Calculated properties

Compound	Space group	Case	Method	Remark	Lowest resonance frequency in phonon scattering from the phase shifts, including broad resonances [THz]
3C-SiC	F-43m	W on Si's site, charge +2	PBEsol (partly with r²SCAN force constants) + T-matrix	not checked against measurements; the defect's scattering is probably a little low; a charged defect's resonance can depend on the cell's size; from a small supercell, whose images affect the defect strongly	4.0